Compound & Space group & System & Theory & Remark & Result \\
\hline
AgMnSe2 & R3m & Mg substituting for Mn, 1 in 7 & PBEsol+DMFT & not the ground state & largest paramagnetic-state d-shell local moment at long times 3.744 Bohr magnetons; largest equal-time local magnetic moment of any d shell 3.896 Bohr magnetons \\
ordered MnSi$_{0.25}$Ge$_{0.75}$ & R3 & - & PBEsol+DMFT & - & largest paramagnetic-state d-shell local moment at long times 0.945 Bohr magnetons; largest equal-time local magnetic moment of any d shell 2.117 Bohr magnetons; quasiparticle mass renormalization 2.170 \\
NiCrP(010) surface & Pnma & 3.5 Å thick layer & PBEsol+DMFT & not the ground state & largest paramagnetic-state d-shell local moment at long times 3.410 Bohr magnetons; largest equal-time local magnetic moment of any d shell 3.675 Bohr magnetons \\
RhGaSb & F-43m & (110) surface, 4.3 Å film & PBEsol+DMFT & - & largest paramagnetic-state d-shell local moment at long times 0.071 Bohr magnetons; largest equal-time local magnetic moment of any d shell 1.129 Bohr magnetons; quasiparticle mass renormalization 1.056 \\
MoZr$_{2}$Ge$_{2}$ & P4/mbm & - & PBEsol+DMFT & - & largest paramagnetic-state d-shell local moment at long times 0.108 Bohr magnetons; largest equal-time local magnetic moment of any d shell 1.745 Bohr magnetons; quasiparticle mass renormalization 1.068 \\
Mn2Ir2Co2GaSi & P-4m2 & Ge substituting for Ga, 1 in 4 & PBEsol+DMFT & - & largest paramagnetic-state d-shell local moment at long times 3.615 Bohr magnetons; largest equal-time local magnetic moment of any d shell 3.763 Bohr magnetons \\
Cr$_{5}$Ta$_{3}$N$_{4}$ & P4mm & molybdenum at the chromium position (site 5 of 5), Mo doping level: 10% & PBEsol+DMFT & - & largest paramagnetic-state d-shell local moment at long times 2.382 Bohr magnetons; largest equal-time local magnetic moment of any d shell 2.867 Bohr magnetons \\
YMnRuC2 & I-4m2 & Fe substituting for Ru, 1 in 5 & PBEsol+DMFT & - & largest paramagnetic-state d-shell local moment at long times 0.709 Bohr magnetons; largest equal-time local magnetic moment of any d shell 1.998 Bohr magnetons \\
Pd$_{3}$V & Pm-3m & zirconium at the vanadium position, substituted fraction x = 1/8 & PBEsol+DMFT & not the ground state & largest paramagnetic-state d-shell local moment at long times 1.800 Bohr magnetons; largest equal-time local magnetic moment of any d shell 2.467 Bohr magnetons \\
Mn$_{2}$BaC$_{2}$(100) surface & I4/mmm & 8.9 Å thick layer & PBEsol+DMFT & - & largest paramagnetic-state d-shell local moment at long times 1.315 Bohr magnetons; largest equal-time local magnetic moment of any d shell 2.263 Bohr magnetons; quasiparticle mass renormalization 2.019 \\
Pd$_{5}$Fe(010) surface & Cmmm & 11.4 Å thick layer & PBEsol+DMFT & - & largest paramagnetic-state d-shell local moment at long times 3.029 Bohr magnetons; largest equal-time local magnetic moment of any d shell 3.131 Bohr magnetons \\
K2MnH6 & Fm-3m & (110) surface, 8.6 Å film & PBEsol+DMFT & - & largest paramagnetic-state d-shell local moment at long times 3.275 Bohr magnetons; largest equal-time local magnetic moment of any d shell 3.437 Bohr magnetons \\
HfCoF$_{6}$ & Fm-3m & - & PBEsol+DMFT & - & largest paramagnetic-state d-shell local moment at long times 2.924 Bohr magnetons; largest equal-time local magnetic moment of any d shell 2.937 Bohr magnetons \\
Fe$_{4}$NbB$_{2}$(100) surface & Cmmm & 5.0 Å thick layer & PBEsol+DMFT & - & largest paramagnetic-state d-shell local moment at long times 1.798 Bohr magnetons; largest equal-time local magnetic moment of any d shell 2.353 Bohr magnetons \\
Mn$_{3}$NbTi$_{2}$ & P4/mmm & neutral manganese antisite on the titanium site, cell size N$_{atoms}$ = 24 & PBEsol+DMFT & - & largest paramagnetic-state d-shell local moment at long times 2.117 Bohr magnetons; largest equal-time local magnetic moment of any d shell 2.885 Bohr magnetons \\
Al$_{4}$AgCo$_{2}$ & R3m & - & PBEsol+DMFT & - & largest paramagnetic-state d-shell local moment at long times 0.423 Bohr magnetons; largest equal-time local magnetic moment of any d shell 1.449 Bohr magnetons \\
A-site-ordered spinel Cr$_{4}$InCuS$_{8}$ & - & - & PBEsol+DMFT & - & largest paramagnetic-state d-shell local moment at long times 3.052 Bohr magnetons; largest equal-time local magnetic moment of any d shell 3.284 Bohr magnetons \\
AlCo$_{2}$Si & Fm-3m & arsenic at the silicon position, substituted fraction x = 1/8 & PBEsol+DMFT & - & largest paramagnetic-state d-shell local moment at long times 0.312 Bohr magnetons; largest equal-time local magnetic moment of any d shell 1.327 Bohr magnetons \\
MnCo2Al & Fm-3m & - & PBEsol+DMFT & - & largest paramagnetic-state d-shell local moment at long times 3.190 Bohr magnetons; largest equal-time local magnetic moment of any d shell 3.423 Bohr magnetons \\
Co$_{8}$Mn$_{3}$Si$_{5}$ & Pm-3m & iron at the manganese position, substituted fraction x = 1/6 & PBEsol+DMFT & - & largest paramagnetic-state d-shell local moment at long times 3.353 Bohr magnetons; largest equal-time local magnetic moment of any d shell 3.540 Bohr magnetons \\
Sr6NbO8 & Fm-3m & neutral O vacancy (6-fold site), 30-atom cell & PBEsol+DMFT & - & largest paramagnetic-state d-shell local moment at long times 0.858 Bohr magnetons; largest equal-time local magnetic moment of any d shell 1.470 Bohr magnetons \\
IrSn2 & Fm-3m & Mn substituting for Sn, 1 in 16 & PBEsol+DMFT & - & largest paramagnetic-state d-shell local moment at long times 3.824 Bohr magnetons; largest equal-time local magnetic moment of any d shell 3.937 Bohr magnetons \\
ordered Zr$_{0.5}$Ti$_{0.5}$Si$_{2}$(100) surface & Pmma & 3.6 Å thick layer & PBEsol+DMFT & - & largest paramagnetic-state d-shell local moment at long times 0.212 Bohr magnetons; largest equal-time local magnetic moment of any d shell 1.656 Bohr magnetons; quasiparticle mass renormalization 1.109 \\
CoIrTiSi & F-43m & - & PBEsol+DMFT & not the ground state & largest paramagnetic-state d-shell local moment at long times 1.342 Bohr magnetons; largest equal-time local magnetic moment of any d shell 1.685 Bohr magnetons \\